First-principles data

When a Zn atom (bonded to 5 O; to 6 O without the defect; 3.83 Å from the defect) at an O vacancy (charge 0; the missing O was bonded to 2 Ga and 2 Zn; nearest metals Zn at 2.1 Å, Ga at 2.2 Å, Ga at 2.2 Å, Zn at 2.3 Å and Ga at 3.5 Å) in a-Ga-Zn-O (cation ratio Ga:Zn = 2:1) is calculated with r2SCAN (remark: not checked against measurements; a learned potential made the glass; with the core hole its sign may differ), the initial-state Zn 1s binding energy relative to the average for zinc in the defect-free film is 0.16 eV and the initial-state zinc 1s core-electron binding energy minus that of the same atom without the defect is 0.14 eV.

When a Zn atom (bonded to 4 O; 3.38 Å from the defect) at an O vacancy holding two H (charge +2; as one H on metal and a hydroxyl; the missing O was bonded to 1 Ga and 3 Zn; nearest metals Ga at 1.7 Å, Zn at 2.1 Å, Zn at 2.3 Å, Zn at 2.9 Å and Ga at 3.4 Å) in a-Ga-Zn-O (cation ratio Ga:Zn = 1:2) is calculated with r2SCAN (remark: not checked against measurements; a learned potential made the glass; without the cell's charged background, about 0.2 eV higher per unit of positive charge; with the core hole its sign may differ), the initial-state Zn 1s binding energy relative to the average for zinc in the defect-free film is 0.19 eV and the initial-state zinc 1s core-electron binding energy minus that of the same atom without the defect is 0.10 eV.